Calculations on In randomly substituted for Ru in RuAl (Pm-3m, cubic) (6% of Ru sites, equivalent to 2.8 per 100 total lattice sites) with PBEsol yield a root-mean-square displacement of atoms from their ideal lattice positions of 0.11 Å and a largest principal lattice strain in any cell vs. the perfect crystal at the same volume (±2 points) of 0.3 %. Calculations on Ir on Zr's site in monoclinic ZrO2 (P21/c) (net spin 2 μB at charge +1 and 1 μB at charge 0) with DD-r2SCAN (remark: the spin is unsure; such values missed their lab check) yield an E_em for electron capture at q = +1 (vertical, if radiative) of 3.04 eV and a vertical optical ionization energy, electron to the conduction band, initial charge state 0 of 4.79 eV. Calculations on Be on Ga's site in CuAu-I ordered InGaAs2 (P-4m2) (In and Ga in alternate (001) planes (the real alloy is mostly random), charge -1, atom: As with 1 Be at 2.32 Å, 1 Ga at 2.47 Å and 2 In at 2.61 Å, 2.3 Å from the defect) with HSE06 ΔSCF on r2SCAN geometries (remark: such values missed their lab check; one k-point can split like atoms by about 0.3 eV) yield an As 3d core-level shift relative to the perfect crystal of -0.42 eV. With RPBE, we obtain for Ag_5 cluster on clean Si-Co-Si-trilayer-terminated CoSi₂(111) (lowest-energy geometry found, no chemical reaction with the support) (remark: the same calculation in r2SCAN+rVV10 missed its lab check) an island binding energy per atom with respect to well-separated adatoms (> 0 if bound) of -0.30 eV, a detachment energy of one atom to an isolated adatom of -0.30 eV, an excess energy per atom relative to the bulk metal of -0.06 eV, an average energy per atom needed to remove all atoms of the cluster from the surface to vacuum as free atoms of 2.07 eV and an E_frag (3 + 2 atoms, fragments adsorbed) of -0.14 eV. With rev-vdW-DF2, we obtain for the reaction 60/13 ZrAl3(s) + [Al(N(CH3)2)3]2(g) → 32/13 Al4C3(s) + 6 AlN(s) + 60/13 ZrC(s) + 18 H2(g) (remark: this method missed its lab check, putting depositions too far uphill) an electronic energy of reaction of -12.50 eV, a ΔG_rxn (200 °C, each gas at 1 bar) of -25.34 eV, a ΔG_rxn (300 °C, each gas at 1 bar) of -27.14 eV and a ΔG_rxn (400 °C, each gas at 1 bar) of -29.00 eV. Calculations on gaseous SnFI (name: fluoroiodotin) with G0W0@ωB97X-D3(BJ)//ωB97X-D3(BJ) (remark: not checked against measurements) yield an ionisation energy of occupied level 8, counted from the highest, degenerate levels grouped of 34.8 eV. With r2SCAN, we obtain for an In atom (with a share of the trapped electrons; neighbours O at 2.20, 2.21, 2.23, 2.25 and 2.25 Å; nearest metal In at 2.78 Å; 2.31 Å from the defect) at interstitial H (charge -1; as a hydroxyl; nearest metals Zn at 2.2 Å, In at 2.3 Å, In at 2.6 Å, In at 2.8 Å and In at 3.4 Å) in amorphous indium zinc oxide with an atomic In:Zn ratio of 5:1 (remark: such values missed their lab check, which had only other elements; a learned potential made the glass; it may ionize in a larger cell; metals trap two of the electrons, and in HSE06 such forms are almost never as stable as charge +1) a ¹¹⁵In NMR quadrupolar coupling parameter C_Q of 196 MHz and an asymmetry parameter η of the electric field gradient tensor of 0.10. With PBEsol on r2SCAN geometries, we obtain for Pt at an Ti site in a-TiSi (mean value over the sites sampled) (remark: not checked against measurements; a learned potential made the glass; some hops differ from the host atom's; sites were chosen for an easy hop of the host's atom) a binding energy of the solute–V_Ti pair at neighbouring sites (positive = bound) of 0.11 eV and a vacancy-assisted diffusion activation energy measured from the Ti self-diffusion value (difference of migration barriers, less the binding to the vacancy) of -0.32 eV.